r2SCAN+rVV10 predicts that Cu₁₅Sn₁₆I (R3̄m) has a formation enthalpy of 0.00 eV/atom.
r2SCAN gives BaYPd₂ (Pmmn) a theoretical E_gap of 0.00 eV.
r2SCAN gives NiPt₃Al₆ (P3̄m1) a formation enthalpy of -0.95 eV/atom.
the study of adsorption in HSE06 (starting from r2SCAN's structures) predicts that the monoclinic GaAlO₃ (100) surface has a HSE06 adsorption energy of OH of 2.29 eV.
r2SCAN predicts that CuReN₂ (P6₃/mmc) has a bulk modulus of 273 GPa.
r2SCAN+D4 predicts that VO(AsO4) (P4/n) has a formation enthalpy of -1.89 eV/atom.
r2SCAN+rVV10 predicts that Na₃AuGe₅ (P6̄2m) has a total magnetic moment per atom of 0.00 Bohr magnetons per atom.
r2SCAN predicts that HfNbC₂ (P6₃/mmc) has a total magnetic moment per atom of 0.00 Bohr magnetons per atom.
r2SCAN predicts that Bi₃Pd₃O₁₁ (Pn3̄) has a V/N of 12.0 Å³ per atom.
r2SCAN+rVV10 gives Rb₂Li₄VSbS₈ (P4̄2m) a bulk modulus of 30 GPa.
r2SCAN+rVV10 predicts that Cs₅KBa₃Ta₄O₁₆ (Amm2) (spin polarisation off) has a formation enthalpy of -2.79 eV/atom.
r2SCAN gives the (301) surface of WO3 (I-42d) a surface energy σ of 0.70 J/m2.
HSE06 gives IrSiSe (P2₁/c) a theoretical E_g^dir of 1.75 eV.
r2SCAN predicts that the TiCo₆Ge₆ (213̄0) surface (P6/mmm) has a surface energy σ of 1.74 J/m2.
HSE06 predicts that Sr₃Cd₃Si₄O₁₄ (P1) has a theoretical E_gap of 4.47 eV.
r2SCAN+U gives Mg₄W₃O₁₄ (P1̄) a shear modulus of 62 GPa and an elastic modulus of 159 GPa.
r2SCAN predicts that Zn₇In₂As₂Se₇ (F222) has a D_calc of 5.33 g/cm³, a formation energy with respect to competing phases of 30 meV per atom and a cohesive energy (E_coh) of 2.86 eV/atom.
PBEsol predicts that Ca₂AgSi₂ (C2/m) has a V/N of 21.3 Å³ per atom.
r2SCAN+U gives a native oxygen interstitial (Oᵢ) in FeIn₂SnO₆ (Ibca) a binding energy for single-O insertion of 0.55 eV, a lattice volume expansion due to a single oxygen interstitial of 2.1 Å3, a net cell magnetic moment change ΔM for one added O atom of 0.00 μB and a magnitude of ΔV on incorporation of one O atom of 2.1 Å3.
r2SCAN gives Na₄CaOs₃O₁₂ (P3) a D_calc of 6.03 g/cm³, a formation energy with respect to competing phases of 20 meV per atom and a cohesive energy (E_coh) of 4.87 eV/atom.
r2SCAN predicts that CuZn₁₉SnGe₁₉N₄₀ (P1) has a D_calc of 6.10 g/cm³, a formation energy with respect to competing phases of 29 meV per atom and a cohesive energy (E_coh) of 4.05 eV/atom.
r2SCAN predicts that KAg₃Zn₂Cl₈ (P2₁/m) has a V/N of 26.2 Å³ per atom.
r2SCAN+rVV10 gives Rb₁₂Cu₄ZnNb₆Te₂₄ (C2) a site magnetic moment (max.) of 0.13 μB, a J_s of 0.00 T and an energetic preference for ferromagnetism over the lowest-lying alternative ordering of 5 meV per magnetic atom.
r2SCAN+rVV10 predicts that Li₂SiSe₃ (Cmc2₁) has a V/N of 22.8 Å³ per atom.